Simulation summary

| Crystal | Symmetry | Case | Method | Density of states within about 0.4 eV of the Fermi energy [states/eV per atom] |
|---|---|---|---|---|
| Hf$_{3}$Zr$_{2}$C$_{2}$N$_{3}$ | R3m | - | PBE | 0.244 |
| L10 PdAu | P4/mmm | In substituting for Pd, 1 in 16 | r2SCAN | 0.514 |